Computed values

Task: estimate the r2SCAN+rVV10 result for In1 Mg1 Se5 Sn2 (#36).
Answer: mean Mg Bader volume 6.4 Å^3, mean In Bader volume 19.4 Å^3, mean Sn Bader volume 24.9 Å^3 and mean Se Bader volume 32.6 Å^3